Computed values

H/Ge(110) at a coverage of one H on every top-layer Ge atom, etch step (*Ge)(*GeH)2Ge(CH3) + HCl(g) → (*Ge)(*GeH)GeCl(CH3) + *GeH2 (HCl breaking the Ge-Ge chain bond), 1.36 nm² surface cell | r2SCAN+rVV10 | length of the new Ge-Cl bond in the product: 2.31 Å | length of the new Ge-H bond in the product: 1.62 Å